Q: What does r2SCAN+rVV10 give for a gain peak (mostly the O-H stretch of OH bonded to Si) in the infrared difference spectrum (after less before, reacting groups only, field normal to the surface, 20 cm-1 line width) of the step O-H* + O-MoOCl3* → (O)2MoOCl2* + HCl (earlier: MoOCl4 binds at O-H and loses Cl as HCl) on amorphous SiO2 with 4.1 OH per nm² (1.5 nm² cell) (remark: such values missed their lab check in r2SCAN+rVV10; one small patch, and a learned potential made the glass; the product may have lower forms)?
A: The vibrational frequency in the harmonic approximation is 3844 cm⁻¹.